Calculated properties

Q: What does r2SCAN give for Ta on Ru's site in amorphous Ru37Ta37N26 (mean over sites) (remark: not checked against measurements; a learned potential made the glass; some hops end in hardly any well; only 1 site gave a value; sites were chosen for an easy hop of the host's atom)?
A: The migration barrier into a neighboring Ru vacancy is 1.69 eV and the vacancy-mechanism activation energy referenced to Ru self-diffusion, ΔEm − Eb with Eb positive for attraction is -0.51 eV.

Q: What does RPBE on r2SCAN geometries give for substitutional Rh on the Ru site in amorphous Ru37Ta37N26 (averaged over sites) (remark: not checked against measurements; a learned potential made the glass; only 2 sites gave a value; sites were chosen for an easy hop of the host's atom)?
A: The migration barrier into a neighboring Ru vacancy is 1.23 eV.